Computed values

Task: estimate the DFT (r2SCAN) result for an O atom (bonded to 4 In; 2.41 Å from the defect) at an O vacancy holding one H (charge +1; as H on metal; the missing O was bonded to 4 In; nearest metals In at 2.0 Å, In at 2.3 Å, In at 2.4 Å, In at 2.5 Å and In at 3.3 Å) in amorphous In-Ga oxide (In:Ga = 2:1) (remark: such values missed their lab check; a learned potential made the glass; includes a lasting rearrangement of the glass).
Answer: NQCC C_Q for ¹⁷O 2.21 MHz and electric field gradient asymmetry parameter 0.22

Task: estimate the ωB97M-V/C-PCM//B3LYP-D4 result for the aqueous cleavage of the Si-N bond of Si(CH3)2(NH2)-NHSiH3 (a cluster model of SiCN) by H3PO4 with H3O⁺ (3 further explicit waters, etchant at 1 mol/L, its parts already together, associative path) (remark: this method missed its lab check; the vibrations don't confirm a saddle; ωB97M-V's Si-N barriers are far below those from measured etch rates).
Answer: Gibbs free energy barrier at 25 °C (largest rise from the reactants or any preceding minimum) 24.7 kJ/mol and base-10 logarithm of the per-bond Eyring rate in s⁻¹ at 25 °C and a pre-associated etchant concentration of 1 mol L⁻¹ 8.5

Q: What does rev-vdW-DF2 give for SiHCl3 adsorbed on Ni/Si-terminated NiSi(111) precovered with 1.9 Me-amd per nm² (1.54 nm² cell, Me-amd: N,N'-dimethylacetamidinate) (remark: this method missed its lab check on clean surfaces; the clean surface's cell may differ in width)?
A: The ΔE_ads relative to the clean surface (positive = weaker adsorption) is -0.21 eV.

Q: What does RPBE//rev-vdW-DF2 give for the decomposition of MoF₅* to MoF₄* + F* over silicon-terminated Mo₃Si(110) with preadsorbed hydrogen (14.8 atoms/nm²) (1.35 nm² surface supercell) (remark: the layer rearranges into a higher form than its reference, and a lower one may exist; it may split as it lands; further bonds break past the saddle)?
A: The activation barrier relative to the adsorbed reactant is 0.31 eV.

Q: What does HISS give for the V_O-Ti_Ga associate in beta-gallium oxide in C2/m (CN(Ga site) = 6 O at 2.00 Å on average, CN(O site) = 4 Ga at 2.01 Å on average, total moment 0 μ_B in the +3 charge state and 1 μ_B in the +2 charge state) (remark: one charge is never the lowest (negative U); the pair isn't bound at some charges; such values missed their lab check)?
A: The emission bandwidth at 0 K for electron capture by a center of charge +3 is 0.64 eV.

Q: What does rev-vdW-DF2//r2SCAN+rVV10 give for the ligand transfer F* + HBr → Br* + HF, which hands Br to a top Ca atom (originally bonded to 7 F) on CaF2(111) (1.52 nm² cell) (remark: r2SCAN+rVV10 missed its lab check on barriers; a barrierless path may exist; a higher saddle may lie on the way; the saddle covers only a later part of the step; the saddle covers only part of the step)?
A: The E_TS − E_products(ads) is 0.28 eV.

Task: estimate the ωB97M-V//r2SCAN+rVV10 result for the ligand transfer F* + TiCl4 → Cl* + TiFCl3, which hands Cl to the added Zn atom (originally bonded to 5 F) on ZnF₂(110) with an extra ZnF₂ formula unit (surface unit cell of 1.65 nm²) (remark: not checked against measurements).
Answer: E(most strongly bound state found) − E(separated reactants) -1.88 eV

Task: estimate the DFT (r2SCAN) result for Ga segregated to the coincidence interface between Mo(001) and TiN(001) (substitutional at the Mo site under greatest compression, 0.79 nm² per solute, 8:9 supercell matching, rotation 45°, in-plane strain in TiN of -0.7% and -0.7%) (remark: not checked against measurements; an idealized interface, with no sites tried inside the TiN).
Answer: solute segregation energy, referenced to a substitutional site in bulk Mo (negative values favour segregation) 0.01 eV

Q: What does r2SCAN+rVV10 on r2SCAN geometries give for Ru_i in amorphous TeO₂ (charge state +4, E_F at midgap, averaged over the lowest-energy site of each cell) (remark: not checked against measurements; a learned potential made the glass)?
A: The E_sol (ref. bulk Ru) is 1.97 eV and the solution energy with a gas-phase Ru atom as reference is -4.70 eV.

Task: estimate the DFT (r2SCAN) result for a near-interface Ga dangling bond (three N neighbours) with an extra F, SiO₂ on GaN(1-100) (in the GaN, 0.6 Å away from interface 1) (remark: one site in one model; shallow levels aren't counted; a lower structure may be missing).
Answer: thermodynamically stable charge state for all Fermi levels in the GaN gap 0.00 e

Task: estimate the HISS result for Pt_Zr in baddeleyite (zirconia) (total magnetic moment 1 μB for q = -1 and 0 μB for q = -2, metastable configuration at q = -1) (remark: one charge is never the lowest (negative U); the host also self-traps holes; from an extrapolated curve; such barriers missed their lab check, and real ones can be far lower).
Answer: classical hole capture barrier at charge -2 from the configuration coordinate diagram 0.82 eV

Q: What does r2SCAN+rVV10 give for (La, W)-codoped t-ZrO₂ (P42/nmc) with dopants on 12.5% and 6.25% of cation sites, respectively (zero external stress, random alloy modelled by one Zr₂₆La₄W₂O₆₄ SQS) (remark: the tetragonal cell is distorted, and is tetragonal only on average)?
A: The mass per unit volume is 6.352 g/cm3.

Task: estimate the PBEsol on r2SCAN+rVV10 geometries result for wurtzite Al₀.₆₇Sc₀.₃₃N(0001) sandwiched between short-circuited Ru(0001) electrodes (8 cation planes thick, ordered alloy with zigzag chains of the rarer cation, hcp Ru strained to fit the film, abrupt single-domain model, with 1/3 N added for each outermost cation at its top interface, at the top electrode) (remark: the same calculation in r2SCAN+rVV10 missed its lab check; includes any change in the interface's bonding).
Answer: ferroelectric modulation of the electron barrier height (polarisation away from minus towards the electrode) 0.04 eV

Q: What does HSE06 on r2SCAN geometries give for an In atom (bonded to 6 O; 3.67 Å from the defect) at interstitial H (charge -1; as a hydroxyl; nearest metals In at 2.6 Å, In at 2.6 Å, In at 2.8 Å, In at 2.9 Å and Zn at 2.9 Å) in amorphous indium gallium zinc oxide with an atomic ratio of In:Ga:Zn = 10:1:1 (remark: such values missed their lab check, which had only other elements; a learned potential made the glass; metals trap two of the electrons, and in HSE06 such forms are almost never as stable as charge +1; includes a lasting rearrangement of the glass; the sign means little, as η is near 1)?
A: The nuclear quadrupole interaction constant C_Q(¹¹⁵In) is -122 MHz.

Task: estimate the HSE06-D3//r2SCAN+rVV10 result for OH on Cl- and NH-terminated β-Si₃N₄(0001) (6.0 and 6.0 per nm², respectively) (coverage 0.67 per nm², reacted: its O on 1 Si, Cl came loose from the slab, and in the surface 1 Si-Cl bond opened) (remark: not checked against measurements; other products may be lower).
Answer: ΔE_ads, reactive, from the gas phase (exothermic < 0) -1.14 eV

Task: estimate the harmonic transition-state theory on r2SCAN+rVV10//rev-vdW-DF2 result for the Hf(NH)I₃ + H → Hf(NH)I₂ + HI reaction with all species adsorbed on Hf/N-terminated HfN(100) (remark: the same calculation in rev-vdW-DF2 missed its lab check on barriers; freeing the products takes more than this barrier; a reactant or product has no intact minimum).
Answer: lg(k_f/s⁻¹) at 200 °C, site-normalised, unit coverages -21.6, lg(k_f/s⁻¹) at 300 °C, site-normalised, unit coverages -15.5 and lg(k_f/s⁻¹) at 400 °C, site-normalised, unit coverages -11.2

Q: What does r2SCAN ΔSCF on r2SCAN+rVV10 geometries give for an Al atom (in CH3AlClO3; bonded to C and Cl, and to 2 O of the surface) of the adsorbed product of the step O-AlMeCl* + O3 → O-AlCl(CH2-OOOH)* (earlier: AlMe2Cl monomer binds at O-H and loses Me as CH4) on SiO₂(101) (α-cristobalite, single SiOH: 4.9 nm⁻²) (surface coverage 0.61 nm⁻²) (remark: not checked against measurements; the product may have lower forms)?
A: The shift in Al 2p3/2 binding energy from that of Al bonded to 2 C and Cl in gas-phase dimethylaluminum chloride (DMAC) is -0.22 eV, the initial-state part of the Al 2p3/2 binding-energy shift relative to Al bonded to 2 C and Cl in gas-phase AlMe2Cl is 0.54 eV and the final-state (screening) contribution to the Al 2p3/2 core-level shift relative to Al bonded to 2 C and Cl in gaseous AlMe2Cl is -0.76 eV.

Q: What does DFT (r2SCAN) give for Nb_Al in Mo₃Al in Pm-3n?
A: The Bader charge on Nb is 0.65 e, the μ(Nb) is 0 μ_B, the trace of the relaxation volume tensor is 6.0 Å3 and the nearest Nb–Mo separation is 2.80 Å.

Task: estimate the DFT (r2SCAN) result for a Zn atom (bonded to 4 O at 1.95 to 1.98 Å) in amorphous In-Zn oxide (In:Zn = 1:5) (defect-free, quenched sample 6) (remark: such values missed their lab check; a learned potential made the glass).
Answer: ⁶⁷Zn quadrupole coupling C_Q (eQV_zz/h) 8.1 MHz and electric field gradient asymmetry parameter 0.41

Q: What does RPBE on r2SCAN+rVV10 geometries give for (001)-oriented polar orthorhombic Hf₀.₅Zr₀.₅O₂ (space group Pca2_1) between short-circuited oxygen-terminated IrO₂(100) electrodes (8 cation planes thick, ordered alloy, rutile IrO2 strained to fit the film, abrupt single-domain model, polarization counted from cubic fluorite, with 1/2 O removed and 1/2 F added for each outermost cation at its top interface, at the top electrode) (remark: the same calculation in r2SCAN+rVV10 missed its lab check; an electrode reconstructed; includes any change in the interface's bonding)?
A: The ferroelectric modulation of the electron barrier height (polarisation away from minus towards the electrode) is 0.81 eV.

Q: What does DFT (r2SCAN) give for a free-standing 2.03 nm diameter [100] nanowire of TiSi2 in Fddd (with a the shortest axis and c the longest, 111 atoms per repeat, as Ti37Si74)?
A: The Fermi-level DOS per atom is 0.460 states/(eV atom).

Task: estimate the r2SCAN+rVV10 result for the reaction HCl(g) → Cl* + H* (dissociative adsorption) at the two atoms of one dimer (bare As and bare As) on clean InAs(001) beta2(2x4) (top-layer dimer, 2.96 nm² cell) (remark: this method missed its lab check on barriers).
Answer: forward reaction barrier from the adsorbed state 1.05 eV, saddle-point energy relative to the separated reactants 0.69 eV and energy barrier of the reverse step 0.20 eV

Task: estimate the r2SCAN on HSE06 geometries result for the Fe_Ga-As_N associate in wurtzite gallium nitride (charge +1, spin 2, about C3v symmetry, nucleus: Ga with 4 N at 1.94 to 2.00 Å, 4.66 Å from the atom with the most spin) (remark: may be spin-contaminated).
Answer: e²qQ/h for ⁶⁹Ga 12.7 MHz and atomic spin population (Voronoi partitioning) 0.002 electrons

Q: What does DFT (r2SCAN) give for the Hᵢ-Na_Mg associate in B1 magnesium oxide (charge 0, Cs symmetry, atom: the defect's H, with 1 O, 1 Na and 2 Mg as neighbours)?
A: The highest local vibrational mode (LVM) frequency with only this atom allowed to move is 3505 cm⁻¹, the ν̃_E (intermediate-stiffness axis, all other atoms fixed) is 1142 cm⁻¹ and the lowest principal Einstein frequency of the atom with the rest of the lattice held fixed is 842 cm⁻¹.

Q: What does vdW-DF2 give for ZrCl₄ adsorbed on Cu(100) with 0.5 ML Cl in fourfold hollow sites, c(2×2) (molecular adsorption, coverage 0.99 nm⁻²) (remark: not checked against measurements)?
A: The adsorption energy, negative when adsorption is favourable is -0.44 eV.

Task: estimate the LAK on r2SCAN geometries result for an O atom (bonded to 2 In and 1 Zn; 3.21 Å from the defect) at an O vacancy with one H 2.2 Å away (charge -1; as H on metal; the missing O was bonded to 3 In and 1 Ga; the metals nearest to the vacant site are Ga at 1.6 Å, In at 2.2 Å, In at 2.5 Å, In at 2.5 Å and Ga at 3.4 Å) in amorphous indium gallium zinc oxide with an atomic ratio of In:Ga:Zn = 2:1:2 (remark: such values missed their lab check; a learned potential made the glass; it may ionize in a larger cell; metals trap two of the electrons, and in HSE06 such forms are almost never as stable as charge +1).
Answer: NQCC C_Q for ¹⁷O 4.01 MHz

Task: estimate the LDA on r2SCAN+rVV10 geometries result for a w-Al₀.₆₇Sc₀.₃₃N(0001) capacitor (Pt(111) electrodes, shorted, V = 0) (8 cation planes thick, ordered alloy with zigzag chains of the rarer cation, fcc Pt strained to fit the film, single domain, with 1/3 O added for each outermost cation at its top interface, at the top electrode) (remark: the same calculation in r2SCAN+rVV10 missed its lab check; an interface reacted; includes any change in the interface's bonding).
Answer: ferroelectric modulation of the electron barrier height (polarisation away from minus towards the electrode) 0.55 eV

Task: estimate the hybrid DFT (HSE06) result for Ce_Al in rhombohedral perovskite lanthanum aluminate (remark: not checked against measurements).
Answer: 300 K emission peak width (FWHM) for capture of a VBM hole by the 0 charge state 0.75 eV

Task: estimate the ωB97M-V/SMD//B3LYP-D4 result for the first transition state in the aqueous oxidation of the Si-H bond of Si(OSiH3)2(SiH3)-H (a cluster model of silicon's native oxide) by H2O2 with F⁻ (3 further explicit waters, etchant at 1 mol/L, its parts already together, multistep oxidation; at this point: Si-O forms and H transfer).
Answer: Wiberg bond index of the Si–H bond to the leaving group 0.86, net atomic charge of the silicon centre from intrinsic atomic orbitals 1.19 e, IAO charge on the leaving H -0.19 e and Wiberg index for the partially formed Si-O bond 0.26

Q: What does r2SCAN+rVV10 give for the band of the bend of CH bonded to two C (the 9th highest in wavenumber of 9 such; one mode per cell) at the reacting site after the step Si-H* + SiPh(OMe)3 → Si-SiPh(OMe)2* + MeOH on 2×1-reconstructed (100) face of silicon with one hydrogen atom chemisorbed on every dimer atom (1.2 nm² supercell) (remark: the product may have lower forms)?
A: The ν̃_harm is 717 cm⁻¹ and the harmonic frequency of the deuterated isotopologue (D replacing H) is 553 cm⁻¹.

Q: What does r2SCAN+rVV10 give for substitutional Mn_Sc at the coincidence boundary between Al₃Sc (111) and two graphene sheets (lowest-energy site, 1 solute per 0.87 nm², 3:16 surface-cell match, 30° rotation, graphene strained 1.8% and 1.8%) (remark: an idealized interface, with no sites tried inside the graphene)?
A: The shortest Mn–Al interatomic distance involving the solute is 2.65 Å, the Mn solute charge from Bader analysis is -0.12 e, the Hirshfeld magnetic moment of the Mn solute is 3.48 μ_B and the Voronoi cell volume of the Mn solute is 19.5 Å3.

Q: What does DFT (r2SCAN) give for an O atom (bonded to 2 In and 2 Zn; 2.63 Å from the defect) at interstitial H (charge -1; as H on metal; nearest metals In at 2.0 Å, In at 2.1 Å, In at 2.8 Å, In at 3.0 Å and Zn at 3.0 Å) in a-InZnO (In:Zn = 2:1) (remark: not checked against measurements; a learned potential made the glass; usually not the lowest form at this charge; includes a lasting rearrangement of the glass; without the cell's charged background, about 0.2 eV higher per unit of positive charge; with the core hole its sign may differ)?
A: The initial-state O 1s core-level binding energy shift relative to the O average in the defect-free film is 0.19 eV and the initial-state ΔBE(O 1s) vs. the same atom without the defect is 0.07 eV.